Q: What does DFT-r2SCAN give for orthorhombic ordered Sn0.4Si0.1Ge0.5 (space group Imm2)?
A: The formation energy is 0.08 eV/atom.